Calculated properties

Within r2SCAN+rVV10, the reaction SiH4(g) + H* → SiH3* + H2(g) (exchange with a surface group; the molecule's Si atom gives one of its own H atoms to the leaving group, and takes the surface's) at a surface Si atom on H-terminated Si(110) (in-plane supercell area 1.25 nm²) is found to have a zero-point correction to the activation barrier (from the adsorbed state) of -0.12 eV, a zero-point correction to the transition-state energy (relative to the separated reactants) of -0.09 eV, a zero-point correction to the adsorption energy before reaction of 0.03 eV and a zero-point correction to the reaction energy (from the separated reactants to the separated products) of -0.10 eV.